DFT results

DFT-r2SCAN gives Y2Pt4GaAl (P-3m1) a λ_dip (reflectance) of 400 nm and a dip reflectivity R_dip of 39 %.

DFT-r2SCAN predicts that SrMnAl3 intermetallic (Pm-3m) has a λ_dip (reflectance) of 440 nm and a dip reflectivity R_dip of 39 %.

DFT-r2SCAN predicts that SrPd4SbP2 (P4/mmm) has a λ_dip (reflectance) of 510 nm and a dip reflectivity R_dip of 30 %.

r2SCAN+rVV10 gives Ca2LaBi5 intermetallic (I4/mmm) a λ_dip (reflectance) of 510 nm and a dip reflectivity R_dip of 48 %.

DFT-r2SCAN predicts that Y3Cu8In intermetallic (R3m) has a λ_dip (reflectance) of 540 nm and a dip reflectivity R_dip of 54 %.

DFT-r2SCAN gives TiPdCuAl intermetallic (F-43m) a λ_dip (reflectance) of 420 nm and a dip reflectivity R_dip of 37 %.

DFT-r2SCAN predicts that BaLaAu2 intermetallic (Pmn2_1) has a λ_dip (reflectance) of 440 nm and a dip reflectivity R_dip of 25 %.

DFT-r2SCAN predicts that SrFeZnGa2 intermetallic (P4/mmm) has a λ_dip (reflectance) of 490 nm and a dip reflectivity R_dip of 50 %.

DFT-r2SCAN gives Nb2RhPt6 intermetallic (C2/m) a λ_dip (reflectance) of 550 nm and a dip reflectivity R_dip of 58 %.

r2SCAN+rVV10 predicts that lanthanum yttrium antimonide (La2YSb3) (Immm) has a λ_dip (reflectance) of 660 nm and a dip reflectivity R_dip of 37 %.

r2SCAN+rVV10 predicts that rubidium silver bromide (Rb3Ag4Br9) (R-3m) has a λ_dip (reflectance) of 640 nm and a dip reflectivity R_dip of 2 %.

DFT-r2SCAN predicts that hafnium zinc germanide (HfZnGe) (P4/nmm) has a λ_dip (reflectance) of 650 nm and a dip reflectivity R_dip of 48 %.

r2SCAN+rVV10 gives Ba2RhGa intermetallic (R3m) a λ_dip (reflectance) of 430 nm and a dip reflectivity R_dip of 41 %.

DFT-r2SCAN predicts that lanthanum magnesium germanide (La3Mg2Ge4) (C2/m) has a λ_dip (reflectance) of 720 nm and a dip reflectivity R_dip of 47 %.

DFT-r2SCAN gives ZrNi4Zn intermetallic (F-43m) a λ_dip (reflectance) of 510 nm and a dip reflectivity R_dip of 46 %.

DFT-r2SCAN predicts that Fe3Co5 intermetallic (Fmmm) has a λ_dip (reflectance) of 600 nm and a dip reflectivity R_dip of 53 %.